First-principles data

r²SCAN gives CuGaSeS (Cc) (at 300 K) a frequency below which heat is carried (50%) of 37 cm-1 and a frequency below which heat is carried (90%) of 65 cm-1.

r²SCAN gives YWN3 (No. 40) (at 300 kelvin) a frequency below which heat is carried (50%) of 58 cm-1 and a frequency below which heat is carried (90%) of 173 cm-1.

r²SCAN gives In2GeS4 (No. 62) (at 600 kelvin) a frequency below which heat is carried (50%) of 36 cm-1 and a frequency below which heat is carried (90%) of 96 cm-1.

r²SCAN predicts that Ba2CuGaS4 (No. 11) (at 300 kelvin) has a frequency below which heat is carried (50%) of 38 cm-1 and a frequency below which heat is carried (90%) of 139 cm-1.

r²SCAN+U gives KMnPO3F3 (No. 14) (at 300 kelvin) a frequency below which heat is carried (50%) of 53 cm-1 and a frequency below which heat is carried (90%) of 333 cm-1.

r²SCAN predicts that CoRu3 (No. 187) (at 600 kelvin) has a frequency below which heat is carried (50%) of 158 cm-1 and a frequency below which heat is carried (90%) of 219 cm-1.

r²SCAN+rVV10 gives Sc4Te5S (No. 12) (at 600 kelvin) a frequency below which heat is carried (50%) of 39 cm-1 and a frequency below which heat is carried (90%) of 83 cm-1.

r²SCAN+rVV10 predicts that MgZn2Te3 (No. 9) (at 300 kelvin) has a frequency below which heat is carried (50%) of 28 cm-1 and a frequency below which heat is carried (90%) of 65 cm-1.

r²SCAN+rVV10 gives SrAg2SnSe2S2 (No. 5) (at 300 kelvin) a frequency below which heat is carried (50%) of 28 cm-1 and a frequency below which heat is carried (90%) of 103 cm-1.

r²SCAN+U gives Mg2InMoO6 (No. 1) (at 600 kelvin) a frequency below which heat is carried (50%) of 64 cm-1 and a frequency below which heat is carried (90%) of 170 cm-1.

r²SCAN predicts that LiAg3Ru2O6 (No. 12) (at 600 kelvin) has a frequency below which heat is carried (50%) of 57 cm-1 and a frequency below which heat is carried (90%) of 181 cm-1.

r²SCAN predicts that KNaReH9 (No. 62) (at 300 kelvin) has a frequency below which heat is carried (50%) of 38 cm-1 and a frequency below which heat is carried (90%) of 71 cm-1.